Simulation summary

- 4H-SiC, point defect Bi_Si, polytype 4H, h site of the Si sublattice, defect charge +1: r²SCAN + T-matrix (remark: not checked against measurements; the defect's scattering is probably a little low; a weak resonance can come from the cell's size) resonance frequency for phonon scattering 3.5 THz